DFT-r2SCAN gives Y4GaCTe [Cmcm] an unscreened plasma energy of the conduction electrons of 2.09 eV, a lowest unscreened intraband plasma energy over electric-field directions of 1.84 eV, a lowest plasmon energy of 14.43 eV, a solar absorptance of an opaque sample of 52 %, a daylight transmittance of a 10 nm film of 37 % and a hyperbolic bandwidth of 0.00 eV. DFT-r2SCAN gives Fe₂NbSn [No. 225] an imaginary part of the interband dielectric function at 0.5 eV of 32, an imaginary part of the interband dielectric function at 0.75 eV of 24, an imaginary part of the interband dielectric function at 1 eV of 26, an imaginary part of the interband dielectric function at 1.25 eV of 25, an imaginary part of the interband dielectric function at 1.5 eV of 30 and an imaginary part of the interband dielectric function at 2 eV of 18. DFT-r2SCAN gives NiMo₂Re₂S₈ [No. 44] an E above hull of 23 meV/atom, a cohesion energy of 4.95 eV atom⁻¹, a density ρ of 6.54 g/cm³ and a formation energy E_f calculated with spin–orbit coupling (SOC) of -0.736 eV atom⁻¹. DFT-r2SCAN gives Ti₁₂AgIn₃ [No. 123] a net magnetization of 1.08 μ_B/atom.